Computed values

- Mo13 N20 V6 in No. 147: r2SCAN meta-GGA D_calc 8.11 g/cm³, energy relative to the most stable decomposition products 14 meV/atom, E_coh 5.85 eV/atom, density of states at the Fermi level 0.25 per eV per atom
- Li5N in R-3m: r2SCAN meta-GGA D_calc 0.83 g/cm³, energy relative to the most stable decomposition products 42 meV/atom, E_coh 2.37 eV/atom, density of states at the Fermi level 0.23 per eV per atom
- MgPNS2 in P212121: r2SCAN+rVV10 D_calc 2.44 g/cm³, energy relative to the most stable decomposition products 89 meV/atom, E_coh 4.15 eV/atom
- Ga3 Ni5 Sc8 in No. 221: DFT (PBEsol) D_calc 5.46 g/cm³, energy relative to the most stable decomposition products 39 meV/atom, density of states at the Fermi level 0.67 per eV per atom
- Ge1 In4 Sb2 Te1 in No. 121: r2SCAN+rVV10 D_calc 5.59 g/cm³, energy relative to the most stable decomposition products 6 meV/atom, E_coh 3.03 eV/atom
- Nb2 O6 Ru1 in No. 60: r2SCAN meta-GGA D_calc 6.25 g/cm³, energy relative to the most stable decomposition products 82 meV/atom, E_coh 6.39 eV/atom
- orthorhombic lanthanum vanadium trioxide: r2SCAN+U D_calc 6.50 g/cm³, energy relative to the most stable decomposition products -64 meV/atom
- NiInGe in R3m: r2SCAN meta-GGA D_calc 8.19 g/cm³, energy relative to the most stable decomposition products 106 meV/atom, E_coh 3.73 eV/atom, density of states at the Fermi level 0.33 per eV per atom
- As1 Fe2 O5 in No. 15: r2SCAN+U D_calc 4.59 g/cm³, energy relative to the most stable decomposition products 29 meV/atom
- AlP in Pbam: LAK D_calc 2.27 g/cm³, energy relative to the most stable decomposition products 43 meV/atom; vs measured: AlP (F-43m): density = 2.42 g/cm³
- ordered Ta0.6Nb0.4Ir3 in No. 166: r2SCAN meta-GGA D_calc 20.23 g/cm³, energy relative to the most stable decomposition products 6 meV/atom, density of states at the Fermi level 0.34 per eV per atom
- Mg5P2Te2 in P21/m: r2SCAN+rVV10 D_calc 3.24 g/cm³, energy relative to the most stable decomposition products 71 meV/atom, E_coh 3.19 eV/atom
- mercury(II) metavanadate (HgV2O6) in No. 60: r2SCAN meta-GGA D_calc 6.46 g/cm³, energy relative to the most stable decomposition products 28 meV/atom, E_coh 5.01 eV/atom
- Al1 S3 Se1 V1 in No. 11: r2SCAN+rVV10 D_calc 3.66 g/cm³, energy relative to the most stable decomposition products 53 meV/atom, E_coh 4.43 eV/atom, density of states at the Fermi level 0.16 per eV per atom
- ordered Cs0.5Rb0.5Au in No. 142: r2SCAN meta-GGA D_calc 6.96 g/cm³, energy relative to the most stable decomposition products 66 meV/atom, E_coh 2.34 eV/atom
- Fe8 P1 in No. 194: r2SCAN meta-GGA D_calc 7.54 g/cm³, energy relative to the most stable decomposition products 48 meV/atom, E_coh 4.59 eV/atom, density of states at the Fermi level 0.54 per eV per atom
- Ir2 O7 Rh3 in No. 143: r2SCAN meta-GGA D_calc 9.97 g/cm³, energy relative to the most stable decomposition products 152 meV/atom, E_coh 4.92 eV/atom, density of states at the Fermi level 0.21 per eV per atom
- Bi1 O5 Sc1 Sn1 in No. 15: r2SCAN+rVV10 D_calc 7.19 g/cm³, energy relative to the most stable decomposition products 92 meV/atom, E_coh 5.37 eV/atom
- AuIrO4 in P42/m: r2SCAN meta-GGA D_calc 8.24 g/cm³, energy relative to the most stable decomposition products 126 meV/atom, E_coh 4.06 eV/atom, density of states at the Fermi level 0.19 per eV per atom
- V2Mn2C3 in R-3m: DFT (PBEsol) D_calc 6.46 g/cm³, energy relative to the most stable decomposition products 62 meV/atom, density of states at the Fermi level 0.44 per eV per atom
- HfTa3Sn4 in Fmmm: r2SCAN meta-GGA D_calc 11.92 g/cm³, E_coh 5.58 eV/atom, density of states at the Fermi level 0.276 per eV per atom
- ferric fluoride (FeF3) in No. 191: r2SCAN+U D_calc 3.01 g/cm³, energy relative to the most stable decomposition products 19 meV/atom; vs measured: FeF3 (D0_12, R-3c): density = 3.52 g/cm³
- As2 Au2 Hg1 in No. 12: r2SCAN+rVV10 D_calc 10.76 g/cm³, E_coh 2.94 eV/atom, density of states at the Fermi level 0.039 per eV per atom
- Mo1 N5 Zr3 in No. 2: HSE06 hybrid DFT D_calc 7.06 g/cm³